Formula & Symmetry & Case & Method & Result \\
\hline
Ag8 Ca3 Ga1 & Cm & - & r²SCAN & density of states N(E) averaged over approximately E$_{F}$ ± 0.4 eV 0.412 states/eV per atom \\
Mg1 P2 & Cmce & - & GW (G₀W₀@r2SCAN) & computed largest spacing between adjacent energy levels near the Fermi level 1.360 eV; computed occupied-unoccupied gap 1.360 eV \\
Ga3AlN2P2 & Amm2 & Ge substituting for Ga (site 1 of 2), 1 in 18 & LDA & computed occupied-unoccupied gap 0.000 eV \\
Ag4 Ni1 Sc5 & - & (110) surface slab, ~9 Å thick, indexed on the ordered crystal's axes, outermost Ag replaced by Au & rev-vdW-DF2 & E$_{vac}$ − E$_{F}$ 3.72 eV \\